Calculated properties

compound	system	method	remark	result
bare W(110)	reaction ethanedithiol → C2H5S2* + H* (by S-H scission; ethanedithiol = 1,2-ethanedithiol), 1.13 nm² cell	r²SCAN+rVV10	not checked against measurements	reaction energy (from the separated reactants to the adsorbed products) -4.74 eV
clean molybdenum (110) surface	reaction MoOCl4 → MoCl4* + O* at a full inhibitor layer of butanal (bound by butanal → C4H7O* + ½ H2; 5.9 per nm²), in-plane cell area 1.54 nm²	rev-vdW-DF2//r²SCAN+rVV10	not checked against measurements; a product has no bond to the surface, and might desorb	reaction energy (from the separated reactants to the adsorbed products) -1.29 eV
amorphous Si3N4 with 4.3 NH2 and 4.3 NH per nm²	reaction N-H* + AlCl3 → N-AlCl2* + HCl, 1.16 nm² cell	HSE06-D3(BJ)//r²SCAN+rVV10	not checked against measurements; its edge-sharing tetrahedra may be unusually reactive; one patch of a glass that a learned potential made; the adsorbed by-product has given its proton to another atom; the slab has a lower form	reaction energy (from the separated reactants to the adsorbed products) -2.18 eV; desorption energy of the gaseous product 0.99 eV
the reaction CH3CHCH2* → CH3CHCH* + H* on Rh(211)	-	optB88-vdW//rev-vdW-DF2	not checked against measurements	reaction energy (each species adsorbed separately) 0.01 eV
cleavage of the N,N'-dimethylacetamidinate ligand from RuO(Me-amd) adsorbed on Ru(0001) (both fragments remaining adsorbed)	Me-amd: N,N'-dimethylacetamidinate	optB88-vdW//rev-vdW-DF2	this method puts whole depositions too far uphill	reaction energy (each species adsorbed separately) 0.08 eV
otherwise hydrogen-covered (000-1) face of 4H-SiC	reaction SiH2Cl* + H* → SiH2* + HCl(g) (elimination from an adsorbed fragment; the group's Cl leaves with the other site's H, and its Si atom bonds to that site) at two neighbouring top atoms (C-SiH2Cl and C-H), A_cell = 0.98 nm²	HSE06-D3(BJ)//r²SCAN+rVV10 with a ωB97M-V cluster correction	not checked against measurements	reaction energy (to the separated products) 2.93 eV; reaction energy (to the adsorbed products, before desorption) 2.64 eV; desorption energy of the gaseous product 0.29 eV
amorphous InGaZnO4 with 6.9×10¹⁴ OH/cm²	reaction O-H* + O-AlMe(OiPr)* → (O)2Al(OiPr)* + CH4 (later ligand exchange; following O-H* + AlMe2(OiPr) → O-AlMe(OiPr)* + CH4; the grafted Al is bonded to two O of the surface), in-plane supercell area 1.16 nm²	RPBE//r²SCAN+rVV10	not checked against measurements; one patch of a glass that a learned potential made	reaction energy (to the separated products) 0.06 eV; reaction energy (to the separated products, at the best site found) -0.26 eV; reaction energy (to the adsorbed products, before desorption) 0.18 eV; desorption energy of the gaseous product -0.12 eV
amorphous HfO2 with 6.7 OH per 100 Å² of surface	reaction O-H* + SiMe2(nBu)(NMe2) → O-SiMe2(nBu)* + HNMe2 (SiMe2(nBu)(NMe2) = butyl(dimethylamino)dimethylsilane), in-plane cell area 1.19 nm²	r²SCAN+rVV10	not checked against measurements; one patch of a glass that a learned potential made	reaction energy (from the separated reactants to the adsorbed products) -2.01 eV; reaction energy (from the separated reactants to the separated products) -1.16 eV; desorption energy of the gaseous product 0.85 eV
amorphous Al2O3 with 7.2 OH per 100 Å² of surface	reaction [C2H3O2]* + AlMe3 → Me* + [C2H3O2]AlMe2* (AlMe3 = trimethylaluminium) at a full inhibitor layer of acetic acid (bound by AcOH + OH* → C2H3O2* + H2O; 5.4 per nm²), less one molecule per cell,, in-plane cell area 1.11 nm²	ωB97M-V//r²SCAN+rVV10	not checked against measurements; a chelated product may be lower; one patch of a glass that a learned potential made; other bonds change too; the reference layer relaxed to a lower form; the slab has a lower form	reaction energy (from the separated reactants to the adsorbed products) -0.44 eV
surface reaction TiHBr3_ads + H_ads → TiBr3_ads + H2_ads on Al-terminated Al3Ti(110)	-	rev-vdW-DF2	this method puts whole depositions too far uphill; the program warned about an electronic state	reaction energy (each species adsorbed separately) 0.60 eV
hydroxylated SiO2(101) in the α-cristobalite phase with 4.9 single (Q³) silanol sites per nm²	reaction BuSH → SBu* + H* (by S-H scission, opening one of the surface's Si-O bonds; BuSH = butanethiol), in-plane cell area 1.63 nm²	optB88-vdW//r²SCAN+rVV10	not checked against measurements	reaction energy (from the separated reactants to the adsorbed products) 0.87 eV
reaction SiF* + H* → HF* + Si* on Si-terminated C49-TiSi2(021) (axes a < c < b)	-	RPBE//rev-vdW-DF2	not checked against measurements	reaction energy (each species adsorbed separately) 1.57 eV
CCCCC* fragmentation step giving CCC* + C2* on a θ-CuAl2(001) slab terminated by Al	-	rev-vdW-DF2	not checked against measurements; the surface itself rearranges	reaction energy (each species adsorbed separately) 0.47 eV
reaction CH3CH2CH* → CH3CH2C* + H* on Si-terminated ZrSi2(021) (axes c < a < b)	-	optB88-vdW//rev-vdW-DF2	not checked against measurements	reaction energy (each species adsorbed separately) -0.25 eV
H dissociation step SiH3OC(CH3)(CHC(CH3)(O))(ad) → SiH2OC(CH3)(CHC(CH3)(O))(ad) + H(ad) on the Si-terminated IrSi(011) slab (bulk cell with b < a < c)	-	optB88-vdW//rev-vdW-DF2	not checked against measurements; a lower, chelated state may have been missed	reaction energy (each species adsorbed separately) -1.97 eV
2×1 reconstruction of the clean Si(001) surface	reaction GaCl3(g) → GaCl2* + Cl* (dissociative adsorption; the two halves go to the two atoms of one dimer) at whichever two nearby dimer atoms give the lowest path (bare Si and bare Si), in-plane supercell area 2.36 nm²	RPBE//r²SCAN+rVV10	not checked against measurements	reaction energy (from the separated reactants to the product) -2.03 eV